First-principles data

- PdNi₆In₅ (space group Imm2, orthorhombic), (001) biaxial strain, ε = -1%: GGA-PBEsol average volume per atom 16 A^3/atom
- MnCoAl₂ (space group P4/mmm, tetragonal), (110) biaxial strain, ε = -1.2%: optB88-vdW calculated bandgap 0.0 eV